The reaction Zn-O-H* + Sn(NMe2)4 → Zn-O-Sn(NMe2)3* + HNMe2 (next cycle's ligand exchange; following O-H* + ZnMe2 → O-ZnMe* + CH4 and then O-ZnMe* + H2O → O-Zn(OH)* + CH4; the grafted Zn is bonded to one O and one OH of the surface) on (101) surface of α-cristobalite SiO2 with 4.9 Q³ silanols per nm² (1.63 nm² cell) was studied in r2SCAN+rVV10 (remark: not checked against measurements), where its reactant Ead (negative for exothermic adsorption) equals -1.91 eV, its reaction energy from separated reactants to separated products equals -1.15 eV, its ΔE from infinitely separated reactants to infinitely separated products for the best of the sites tested equals -1.21 eV, its reaction energy from isolated reactants to adsorbed products (before desorption) equals -2.01 eV and its volatile by-product desorption energy equals 0.86 eV.
Within r2SCAN+rVV10, polar orthorhombic (Pca21) HfO2 with Tb on 6.25% of the cation sites and compensating vacancies on 1.56% of the O sites (stress-free, one quasi-random Hf30Tb2O63 cell) (remark: not checked against measurements) is found to have a VRH bulk modulus of 218 GPa and an arithmetic mean of the Voigt and Reuss shear moduli of 110 GPa.
Within harmonic transition-state theory on RPBE//rev-vdW-DF2, the reaction Hf(MeCp)2* + H* → Hf(MeCp)* + MeCpH* on Hf/N-terminated HfN(100) (MeCpH: 1-methylcyclopentadiene) (remark: only an estimate, as no saddle converged) is found to have a log10 of the forward rate coefficient in s⁻¹ per surface site at 200 °C, for unit coverages of the reactants of -1.7, a log10 of the forward rate coefficient in s⁻¹ per surface site at 300 °C, for unit coverages of the reactants of 0.9, a log10 of the forward rate coefficient in s⁻¹ per surface site at 400 °C, for unit coverages of the reactants of 2.7 and a log10 of the reverse rate constant in s⁻¹ at 300 °C, per site at unit coverages of 6.3.
Within r2SCAN, WC (space group P-6m2, #187) (WC-type structure, in uniaxial strain normal to (11-20), lateral lattice held) is found to have a volume change at 36% tensile strain of 36.0 %.
Within LDA on r2SCAN+rVV10 geometries, a vacuum-separated Hf0.5Zr0.5O2 (111) slab containing 5 cation planes and constructed from the nonpolar orthorhombic structure (space group Pbcn) (indexed on a 4.9 × 5.7 × 5.2 Å cell, Hf and Zr in alternate planes, with 1 HF taken up on each face per 48 Å² cell) (remark: not checked against measurements; it may have no barrier to the lower form; sensitive to the arrangement of H; only metastable) is found to have a magnitude of the vacuum potential step across the slab of 0.08 eV.
Within HSE06, vacancy-mediated scandium diffusion on the aluminum sublattice in theta-Al2O3 (space group C2/m, #12) (path: the lowest for long-range travel along one line, charge -3) (remark: not checked against measurements) is found to have a migration barrier of 2.52 eV.
F_O–V_Zr in ZrSiO4 (space group I4_1/amd, #141) (charge 0, spin 1/2, about C1 symmetry, nucleus: O with 1 Si at 1.61 Å and 2 Zr at 2.15 to 2.28 Å, 2.72 Å from the atom with the most spin) was studied in DD-PBE0 on HSE06 geometries (remark: this charge is never the stable one; the sign means little, as η is near 1), where its ¹⁷O quadrupole coupling constant equals -2.71 MHz.
An O atom (bonded to 2 Ga at 1.83 Å with an angle of 139°; 2.9 Å from the defect's centre; 3.0 Å into the amorphous InGaZnO4 from the interface) at an O vacancy with 2 N in place of 2 O beside it (charge 0; 1.0 Å into the amorphous InGaZnO4 from the interface) in a stack of bilayer of a-SiO2 on top of a-InGaZnO4 was studied in HSE06 ΔSCF (remark: atoms' shifts narrowly missed their lab check; one small model of the interface; includes a wider rearrangement of the stack), where its O 1s chemical shift relative to the same atom in the absence of the defect equals -0.42 eV.
Cd_Si in β-Si3N4 (charge -1, spin 1/2, about Cs symmetry, nucleus: Cd with 4 N at 2.04 to 2.14 Å, part of the defect, 2.14 Å from the atom with the most spin) was studied in r2SCAN on HSE06 geometries (remark: the isotropic part lacks core polarization), where its ¹¹¹Cd isotropic hyperfine coupling constant equals 63.8 MHz and its anisotropic ¹¹¹Cd hyperfine coupling constant b (A∥ = a + 2b) equals 5.78 MHz.
C on O's site next to La on Hf's site in monoclinic HfO2 (space group P21/c) (on the O site with 3 Hf neighbours at a mean 2.08 Å, net spin 0 μB at charge +3 and 1 μB at charge +2) was studied in DD-r2SCAN (remark: it has rearranged away from the named sites; such values missed their lab check), where its lattice relaxation energy in charge state +3, starting from the relaxed structure of charge state +2 equals 1.58 eV, its Huang–Rhys factor for lattice relaxation after the charge-state change +2 → +3, evaluated in charge state +3 equals 37, its effective vibrational energy ħΩ of the charge +3 state along the +3/+2 configuration coordinate equals 38 meV, its lattice relaxation energy in charge state +2, starting from the relaxed structure of charge state +3 equals 1.39 eV, its Huang–Rhys factor for lattice relaxation after the charge-state change +3 → +2, evaluated in charge state +2 equals 32 and its effective vibrational energy ħΩ of the charge +2 state along the +3/+2 configuration coordinate equals 39 meV.
extra O atom at an interstitial site near the amorphous Al2O3/amorphous InGaZn4O7 interface (0.3 Å into the amorphous Al2O3 from interface 2, bonded to 3 Al at charge 0, bonded to 3 Al at charge -2) was studied in HISS (remark: one site in one model; the defect moves or rebonds away from this site; not converged with the cell's size; the same calculation in HSE06 missed its lab check), where its effective correlation energy U_eff at charge state -1 equals -0.59 eV.
Be_Si–O_i in 4H-SiC (4H polytype, charge -2, on the Si site with 4 C at 1.89 to 1.90 Å, atom: O with 1 C at 1.43 Å, 1 Be at 1.53 Å and 1 Si at 1.82 Å, part of the defect) was studied in r2SCAN ΔSCF (remark: such values missed their lab check), where its O 1s binding energy minus that of oxygen substituting for carbon in charge state +2 equals -4.05 eV, its initial-state term of ΔEB(O 1s) (reference: O on the C site, defect charge +2) equals -4.76 eV and its final-state relaxation contribution to the O 1s BE shift (reference: O on the C sublattice at charge +2) equals 0.71 eV.